Sr2Ag2Sn in C2/c, (001) surface, ending in half a plane of Sn over Sr by r2SCAN -> change in distance of the outermost Sn atoms from the slab midplane on relaxation -0.32 angstrom
Ba3Sn2O7 in I4/mmm, (100) surface, ending in Ba3Sn2O7 over Ba3Sn2O7 by r2SCAN -> change in distance of the outermost Ba atoms from the slab midplane on relaxation -0.12 angstrom, change in distance of the outermost Sn atoms from the slab midplane on relaxation -0.07 angstrom
BaGa$_{2}$Sb$_{2}$(011) surface in Pnma, Sb-terminated, with Ga beneath by r²SCAN+rVV10 -> change in distance of the outermost Sb atoms from the slab midplane on relaxation 0.32 angstrom
B-Ta$_{2}$O$_{5}$(20$\bar{1}$) surface, O-terminated, with O (out of 3 O), Ta, O, 2 O (out of 3 O) and Ta beneath by r2SCAN -> change in distance of the outermost O atoms from the slab midplane on relaxation -2.49 angstrom
Sr$_{2}$IrO$_{5}$(100) surface in Pnma, terminated by half a layer of O, with Sr, O and SrIrO$_{2}$ beneath by r2SCAN -> change in distance of the outermost O atoms from the slab midplane on relaxation -0.33 angstrom
Ca$_{2}$ZnN$_{2}$(110) surface in I4/mmm, Ca$_{2}$ZnN$_{2}$-terminated, with Ca$_{2}$ZnN$_{2}$ beneath by r2SCAN -> change in distance of the outermost Ca atoms from the slab midplane on relaxation -0.05 angstrom, change in distance of the outermost Zn atoms from the slab midplane on relaxation 0.07 angstrom, change in distance of the outermost N atoms from the slab midplane on relaxation -0.05 angstrom
CrB-type CaSi in Cmcm, (001) surface, ending in half a plane of CaSi over CaSi by r2SCAN -> change in distance of the outermost Ca atoms from the slab midplane on relaxation 0.04 angstrom, change in distance of the outermost Si atoms from the slab midplane on relaxation -0.04 angstrom
LuCu$_{2}$(001) surface in Imma, Lu-terminated, with 2 Cu beneath by r2SCAN -> change in distance of the outermost Lu atoms from the slab midplane on relaxation -0.22 angstrom